We ran DD-PBE0 on HSE06 geometries on F on O's site next to Sc on Hf's site in monoclinic HfO2 (space group P21/c) (charge +1, spin 1/2, on the O site with 3 Hf at a mean 2.08 Å, about C1 symmetry, nucleus: Hf with 7 O at 2.04 to 2.23 Å, 2.17 Å from the atom with the most spin) and found that its spin density integrated over the atom's Voronoi cell is -0.013 electrons. When the Si_Ga-v_As associate in cubic GaAs (charge +1, spin 1/2, about Cs symmetry, nucleus: Ga with 4 As at 2.44 to 2.49 Å, 4.04 Å from the atom with the most spin, mean of 2 alike) is calculated with HSE06 (remark: this charge is never the stable one), the spin density integrated over the atom's Voronoi cell is 0.027 electrons, the s-orbital spin population in the atom's PAW sphere is 0.005 electrons, the p contribution to the site's PAW-sphere spin magnetisation is 0.018 electrons and the N_d↑ − N_d↓ in the atom's PAW sphere is 0.003 electrons. When Ag_Si in zinc-blende SiC (3C polytype, charge -2, spin 1/2, about C3v symmetry, nucleus: Si with 4 C at 1.87 to 1.89 Å, 4.6 Å from the atom with the most spin, mean of 3 alike) is calculated with DD-PBE0 on HSE06 geometries, the spin density integrated over the atom's Voronoi cell is 0.004 electrons. We ran HSE06 on the Pt_Si-Se_Si associate in Si-I (charge 0, spin 1, about C3v symmetry, nucleus: Se with 3 Si at 2.42 Å and 1 Pt at 2.50 Å, part of the defect, 2.5 Å from the atom with the most spin) (remark: the ground state is unsure; sensitive to the k-mesh) and found that its spin density integrated over the atom's Voronoi cell is 0.036 electrons, its s-orbital spin population in the atom's PAW sphere is -0.002 electrons, its p contribution to the site's PAW-sphere spin magnetisation is -0.013 electrons and its N_d↑ − N_d↓ in the atom's PAW sphere is 0.011 electrons. When Sn on Ge's site next to a vacancy of Si in zinc-blende SiGe (space group F-43m) (an ordered alloy, charge 0, spin 1, about C3v symmetry, nucleus: Si with 4 Ge at 2.39 to 2.41 Å, 2.4 Å from the atom with the most spin, mean of 6 alike) is calculated with HSE06 (remark: the ground state is unsure; probably depends on the cell's size), the spin density integrated over the atom's Voronoi cell is 0.040 electrons, the s-orbital spin population in the atom's PAW sphere is 0.001 electrons, the p contribution to the site's PAW-sphere spin magnetisation is 0.013 electrons and the N_d↑ − N_d↓ in the atom's PAW sphere is 0.002 electrons. When the Ti_Hf-v_O associate in HfSiO4 (space group I4_1/amd, #141) (charge +1, spin 1/2, about Cs symmetry, nucleus: Ti with 7 O at 2.02 to 2.50 Å, part of the defect and with the most spin) is calculated with r2SCAN on HSE06 geometries, the spin density integrated over the atom's Voronoi cell is 0.900 electrons. We ran r2SCAN on HSE06 geometries on the In_Sn-Sb_Sn associate in tetragonal rutile SnO2 (charge +1, spin 1/2, about Cs symmetry, nucleus: Sn with 6 O at 2.01 to 2.17 Å, 2.17 Å from the atom with the most spin) and found that its spin density integrated over the atom's Voronoi cell is -0.007 electrons. We ran PBEsol on HSE06 geometries on the C_O-Li_i associate in low quartz (SiO2) (charge 0, spin 1/2, about C1 symmetry, nucleus: Si with 3 O at 1.61 to 1.62 Å and 1 C at 1.83 Å, 1.83 Å from the atom with the most spin) and found that its spin density integrated over the atom's Voronoi cell is 0.016 electrons. We ran HSE06 on the F_O-Zn_In associate in bixbyite In2O3 (charge +1, spin 1/2, on the In site with 6 O at a mean 2.19 Å, about C1 symmetry, nucleus: F with 3 In at 2.18 to 2.35 Å, part of the defect, 3.65 Å from the atom with the most spin) and found that its spin density integrated over the atom's Voronoi cell is -0.002 electrons and its p contribution to the site's PAW-sphere spin magnetisation is -0.001 electrons. When Hg_Ge in Ge-I (at the measured lattice, charge 0, spin 1, about C3v symmetry, nucleus: Ge with 3 Ge at 2.43 Å and 1 Hg at 2.50 Å, 2.5 Å from the atom with the most spin) is calculated with DD-PBE0 on HSE06 geometries (remark: the ground state is unsure; probably depends on the cell's size; sensitive to the k-mesh), the spin density integrated over the atom's Voronoi cell is 0.011 electrons. When Ru_C in C (space group Fd-3m, #227) (charge +1, spin 1/2, about D2d symmetry, nucleus: C with 4 C at 1.53 to 1.55 Å, 3.92 Å from the atom with the most spin, mean of 4 alike) is calculated with r2SCAN on HSE06 geometries (remark: not a gapped ground state in this method), the spin density integrated over the atom's Voronoi cell is 0.006 electrons. We ran PBEsol on HSE06 geometries on Co_Ti in anatase TiO2 (charge +2, spin 3/2, about C1 symmetry, nucleus: Co with 6 O at 1.76 to 1.93 Å, part of the defect and with the most spin) (remark: a lower, rearranged state exists; another electronic state than HSE06's) and found that its spin density integrated over the atom's Voronoi cell is 1.125 electrons. When the N_P-H_i associate in ZB InP (charge 0, spin 1/2, about C3v symmetry, nucleus: P with 4 In at 2.56 to 2.59 Å, 4.92 Å from the atom with the most spin, mean of 6 alike) is calculated with r2SCAN on HSE06 geometries, the spin density integrated over the atom's Voronoi cell is 0.006 electrons. We ran HSE06 on Sc_Si in β-Si3N4 (charge 0, spin 1/2, about Cs symmetry, nucleus: Si with 4 N at 1.71 to 1.74 Å, 1.74 Å from the atom with the most spin, the higher in isotropic coupling's size of 2 such) and found that its spin density integrated over the atom's Voronoi cell is 0.000 electrons, its s-orbital spin population in the atom's PAW sphere is -0.003 electrons, its p contribution to the site's PAW-sphere spin magnetisation is -0.007 electrons and its N_d↑ − N_d↓ in the atom's PAW sphere is 0.005 electrons. When Co on Hf's site in HfZrO4 (space group Pc) (polar orthorhombic phase, Hf and Zr in alternate (001) planes, charge +1, spin 1, about C1 symmetry, nucleus: Co with 6 O at 1.85 to 1.95 Å, part of the defect and with the most spin) is calculated with DD-PBE0 on HSE06 geometries (remark: a lower, rearranged state exists; the ground state is unsure), the spin density integrated over the atom's Voronoi cell is 1.074 electrons. We ran PBEsol on HSE06 geometries on the F_O-Zr_La associate in hexagonal La2O3 (charge +1, spin 1/2, on the O site with 6 La at a mean 2.73 Å, about C1 symmetry, nucleus: Zr with 5 O at 2.06 to 2.16 Å, part of the defect and with the most spin) and found that its spin density integrated over the atom's Voronoi cell is 0.254 electrons.